tetragonal AlGaSb2 [P-4m2, #115], point defect Ir_{Ga}, an ordered alloy
functional: r2SCAN+rVV10 with HSE06 band edges
remark: spin-orbit coupling matters here, and is left out; less sure for a partly filled d or f shell; a lower state may be missing
(0/+) CTL above the VBM: 0.45 eV
(0/+) CTL below the CBM: 0.65 eV
(-/0) CTL above the VBM: 0.79 eV
(-/0) CTL below the CBM: 0.31 eV

hexagonal vanadium disilicide [P6_222, #180], interstitial O diffusion
functional: PBEsol on rescaled r2SCAN geometries
remark: not checked against measurements; a lower path may have been missed
Em (3D diffusion, without ZPE): 0.68 eV
3D diffusion barrier with r2SCAN zero-point correction: 0.66 eV

HCl(ads) → Cl(ads) + H(ads) on Mo3Si(110) (Si termination) with 8.9 Cl nm⁻² preadsorbed, 1.35 nm² cell
functional: optB88-vdW//rev-vdW-DF2
remark: the same calculation in rev-vdW-DF2 missed its lab check on clean surfaces' barriers; the layer rearranges into a higher form than its reference, and a lower one may exist; the clean surface's value is doubtful
change in transition-state energy from the clean surface, with both energies relative to the gas: 1.40 eV

Si-rich a-SiN:H with 13 at.% H (Si52N56H16 model), reaction Si-Si + H2 → Si-H + H-Si of one molecule with one Si-Si bond, at one 2.26 Å bond picked for a low transition state, with the attacked Si bonded to 3 N and 1 Si, and the leaving Si to 3 N and 1 Si at angles of 96°, 109° and 122° to the bond
functional: PBE0-D3(BJ) on r2SCAN+rVV10 geometries
remark: the same calculation in r2SCAN+rVV10 missed its lab check on reaction energies; the glass is a bond-switching model
product-state energy with the free molecule plus empty glass as the zero of energy (negative = more stable): -0.19 eV

clean m-ZrO2(-111), Ti atom (bonded to 4 N, and to 2 O of the surface) of intact adsorbed Ti(NMe2)4, coverage 0.75 per nm²
functional: r2SCAN ΔSCF on r2SCAN+rVV10 geometries
remark: not checked against measurements; less sure for a transition metal in a compound
core-level Ti 2p3/2 binding-energy shift (relative to Ti bonded to 4 N in gaseous Ti(NMe2)4): 0.84 eV
initial-state part of the Ti 2p3/2 shift (relative to Ti bonded to 4 N in gaseous Ti(NMe2)4): 1.92 eV
final-state (screening) part of the Ti 2p3/2 shift (relative to Ti bonded to 4 N in gaseous Ti(NMe2)4): -1.08 eV

cubic metallic silver [Fm-3m, #225], vacancy-assisted Cd migration, on Ag's site, paired with a vacancy of Ag
functional: optB86b-vdW on r2SCAN geometries
remark: not checked against measurements
migration barrier in all three dimensions: 0.65 eV
peak energy of the highest impurity–vacancy exchange step, measured from the most strongly bound impurity–vacancy pair: 0.48 eV
binding energy of the solute–vacancy pair (positive values mean binding): 0.04 eV

bare Rh(111), band of the C-H stretch of CH3 bonded to N (the higher in wavenumber of 2 such; 2 modes per cell) at the reacting site before the step NMe2* + H* → HNMe2 (earlier: HNMe2 dissociates at a bond to H), 1.0 nm² cell
functional: GGA-PBEsol
remark: such values missed their lab check in r2SCAN+rVV10
intensity-weighted band center in the harmonic approximation: 2921 cm-1

am-HfO2 with a surface F concentration of 6.7 at./nm², C atom (bonded to H, 2 C and Ru, and to Hf of the surface) of intact adsorbed Ru(EtCp)2, coverage 0.84 per nm²
functional: r2SCAN+rVV10
remark: one small patch, and a learned potential made the glass; the surface is metastable, as it has a lower form
r(C-H): 1.09 angstrom
internuclear distance of the carbon-carbon bond: 1.44 angstrom
r(C-Ru): 2.15 angstrom
length of the C-Hf bond to the substrate: 2.87 angstrom
height above the topmost non-hydrogen atom of the adsorbate-free surface: -0.9 angstrom

non-crystalline Ga-Zn oxide of metal composition Ga:Zn = 1:1, Zn atom (neighbours O at 1.83 and 2.01 Å; H at 1.54 Å; nearest metal Ga at 3.03 Å; 1.54 Å from the defect) at an O vacancy holding one H (charge +1; as H on metal; the missing O was bonded to 1 Ga and 3 Zn; nearest metals Zn at 2.0 Å, Zn at 2.0 Å, Ga at 2.1 Å, Zn at 2.1 Å and Ga at 3.2 Å)
functional: HSE06 on r2SCAN geometries
remark: such values missed their lab check; a learned potential made the glass
⁶⁷Zn quadrupole coupling C_Q (eQV_zz/h): 51.4 MHz
EFG asymmetry parameter η: 0.81

O vacancy in amorphous In–Al–O with a cation ratio In:Al of 2:1, mean over sites, Fermi level at the conduction band minimum, against ½O2
functional: DD-PBE0
remark: a learned potential made the glass; not checked against measurements
formation energy at charge +2: 4.02 eV

non-crystalline In-Zn oxide of metal composition In:Zn = 1:3, Zn atom (bonded to 4 O; 3.86 Å from the defect) at interstitial H (charge +1; as a hydroxyl; nearest metals Zn at 2.3 Å, Zn at 2.5 Å, In at 2.8 Å, In at 2.8 Å and In at 3.0 Å)
functional: LAK on r2SCAN geometries
remark: such values missed their lab check; a learned potential made the glass; includes a lasting rearrangement of the glass
⁶⁷Zn quadrupole coupling C_Q (eQV_zz/h): 41.0 MHz

an adlayer of atomic Si on Al/Cu-terminated θ-CuAl2(101), 1.41 nm² cell
functional: RPBE//rev-vdW-DF2
remark: not checked against measurements; the surface itself rearranges
adsorbate formation energy averaged over the layer, 12.8 nm⁻², with chemical potentials set by SiH4(g) and H2(g): 0.16 eV
adsorbate formation energy averaged over the layer, 14.9 nm⁻², with chemical potentials set by SiH4(g) and H2(g): 0.17 eV

gas-phase reaction LaCp2(NH2) → LaCp2 + NH2
functional: a collision-limit estimate on CCSD(T)//PBE0-D3(BJ)
remark: not checked against measurements; a large T1 diagnostic
upper bound on log10(k∞/s⁻¹) at 200 °C: -26.1
upper bound on log10(k∞/s⁻¹) at 300 °C: -18.5
upper bound on log10(k∞/s⁻¹) at 400 °C: -13.1

oxygen vacancy (V_O) in the vicinity of the HfO2/GaAs(110) interface, 4.2 Å into the amorphous HfO2 from interface 1, the upper (110) face of GaAs against HfO2, at a site bonded to 4 Hf
functional: HSE06 hybrid DFT
remark: one site in one model; one charge is only metastable; the glass itself may hold the carrier; includes a wider rearrangement of the stack; this method missed its lab check
ε(0/-1) − E_VBM, GaAs: 1.42 eV
trap level (0/-1) below EC of GaAs: -0.17 eV
(0/-1) charge transition level above the VBM of amorphous HfO2: 4.85 eV
Ec − E(0/-1), amorphous HfO2: 0.71 eV
ε(-1/-2) − E_VBM, GaAs: 1.82 eV
trap level (-1/-2) below EC of GaAs: -0.57 eV

(111)-oriented germanium in which every top surface atom carries one H atom, etch step (*Ge)SiHCl2 + HCl(g) → *GeH + SiHCl3(g) (HCl breaking the last Si-Ge back bond), 1.25 nm² cell
functional: transition-state theory on r2SCAN+rVV10
remark: this method missed its lab check on barriers
log base 10 of the number of barrier crossings per second per open site from the gas at 25 °C and 1 Torr: -18.5
log base 10 of the number of barrier crossings per second per open site from the gas at 250 °C and 1 Torr: -9.4
log base 10 of the number of barrier crossings per second per open site from the gas at 600 °C and 1 Torr: -4.4
base-10 logarithm of the first-order rate constant in s⁻¹ for reaction of the adsorbed reactant at 25 °C: -13.2
base-10 logarithm of the first-order rate constant in s⁻¹ for reaction of the adsorbed reactant at 250 °C: -2.9

gaseous SF2Cl, name: chlorodifluorosulfur
functional: binary-encounter-Bethe (BEB) theory on G0W0 levels//ωB97X-D3(BJ)
remark: not checked against measurements
total electron-impact ionization cross section at 12 eV: 0.0881 Å²
total electron-impact ionization cross section at 15 eV: 0.861 Å²
total electron-impact ionization cross section at 20 eV: 2.46 Å²
total electron-impact ionization cross section at 30 eV: 5.21 Å²
total electron-impact ionization cross section at 50 eV: 7.82 Å²
total electron-impact ionization cross section at 70 eV: 8.63 Å²